Calculated properties

## amorphous HfO2 with 6.7×10¹⁴ OH/cm², reaction [CHO2]* + HfCl4 → Cl* + [CHO2]HfCl3* at a full inhibitor layer of HCOOH (bound by HCOOH + OH* → CHO2* + H2O; 6.7 per nm²), supercell area 1.19 nm², p_gas = 10 Pa
transition-state theory on ωB97M-V//r²SCAN+rVV10 results
remark: not checked against measurements; from a constrained structure, not a true saddle; in the adsorbed product the ligand only bridges to the surface; no saddle was found; one patch of a glass that a learned potential made; the product can fall back, so it assumes a further step that takes 1 s; with estimated vibrations
log10 of the net rate per site in s⁻¹, ignoring competing reactions (150 °C): 2.3
log10 of the net rate per site in s⁻¹, ignoring competing reactions (250 °C): -0.3
log10 of the net rate per site in s⁻¹, ignoring competing reactions (350 °C): -2.4

## methylated amorphous SiO2 (a model of SiOCH), with 2.8 Si-CH3 and 1.4 OH per nm², carrying the product of O-H* + Mo(PhEt)2 → O-Mo(PhEt)(PhEt·H)*, reaction Mo(PhEt)(PhEt·H)* + H2 → MoH(PhEt)* + PhEt·H2, supercell area 1.45 nm², p_gas = 10 Pa
transition-state theory on rev-vdW-DF2//r²SCAN+rVV10 results
remark: not checked against measurements; a lower path may exist; one patch of a glass that a learned potential made; the precursor's own reaction is doubtful; the slab may have a lower form
log10 of the net rate per site in s⁻¹, ignoring competing reactions (150 °C): -8.1
log10 of the net rate per site in s⁻¹, ignoring competing reactions (250 °C): -6.1
log10 of the net rate per site in s⁻¹, ignoring competing reactions (350 °C): -4.7
log10 of the net rate per site in s⁻¹, ignoring competing reactions (450 °C): -3.7

## bare Ru(0001) slab, reaction [C4H9S]* + Ru(acac)3 → acac* + [C4H9S]Ru(acac)2 (Ru(acac)3 = tris(acetylacetonato)ruthenium) at a full inhibitor layer of butanethiol (bound by BuSH → C4H9S* + ½ H2; 5.7 per nm²), supercell area 1.57 nm², p_gas = 10 Pa
transition-state theory on rev-vdW-DF2//r²SCAN+rVV10 results
remark: not checked against measurements; a surface atom is drawn up, over an unknown barrier; an inhibitor lifts off the surface, over an unknown barrier; from a constrained structure, not a true saddle; includes a rearrangement of the surface; its electronic state is in doubt; the final products' energy is unknown; the top may be a constrained point on the way into the layer; with estimated vibrations
log10 of the net rate per site in s⁻¹, ignoring competing reactions (150 °C): -86.8
log10 of the net rate per site in s⁻¹, ignoring competing reactions (250 °C): -71.6
log10 of the net rate per site in s⁻¹, ignoring competing reactions (350 °C): -61.2

## TiN(100) (clean surface), reaction [C4H9S]* + NiCp2 → C5H5* + [C4H9S]Ni(C5H5) (NiCp2 = bis(cyclopentadienyl)nickel) at a full inhibitor layer of butanethiol (bound by BuSH → C4H9S* + ½ H2; 5.6 per nm²), less one molecule per cell,, supercell area 1.78 nm², p_gas = 10 Pa
transition-state theory on rev-vdW-DF2//r²SCAN+rVV10 results
remark: not checked against measurements; from a constrained structure, not a true saddle; the final products' energy is unknown; the reference layer relaxed to a lower form; with estimated vibrations
log10 of the net rate per site in s⁻¹, ignoring competing reactions (150 °C): -47.5
log10 of the net rate per site in s⁻¹, ignoring competing reactions (250 °C): -38.4
log10 of the net rate per site in s⁻¹, ignoring competing reactions (350 °C): -32.2

## bare W(110), reaction MoO2(acac)2 → C10H13MoO6* + H* (by C-H scission; MoO2(acac)2 = bis(acetylacetonato)dioxomolybdenum) at a full inhibitor layer of (dimethylamino)trimethylsilane (bound by SiMe3(NMe2) → SiC5H14N* + ½ H2; 2.0 per nm²), 1.48 nm² cell, gas at 10 Pa
transition-state theory on rev-vdW-DF2//r²SCAN+rVV10 results
remark: not checked against measurements; assumes that the H is carried off; with estimated vibrations
log10 of the net rate per site in s⁻¹, ignoring competing reactions (150 °C): -16.1
log10 of the net rate per site in s⁻¹, ignoring competing reactions (250 °C): -10.5
log10 of the net rate per site in s⁻¹, ignoring competing reactions (350 °C): -7.6

## bare Cu(111) slab, reaction HfCl4 → HfCl3* + Cl* at a full inhibitor layer of thiophene (bound by thiophene → C4H3S* + ½ H2; 4.7 per nm²), supercell area 1.48 nm², p_gas = 10 Pa
transition-state theory on rev-vdW-DF2//r²SCAN+rVV10 results
remark: not checked against measurements; the inhibitors move aside, over an unknown barrier; the product can fall back, so it assumes a further step that takes 1 s; with estimated vibrations
log10 of the net rate per site in s⁻¹, ignoring competing reactions (150 °C): -23.7
log10 of the net rate per site in s⁻¹, ignoring competing reactions (250 °C): -21.5
log10 of the net rate per site in s⁻¹, ignoring competing reactions (350 °C): -20.0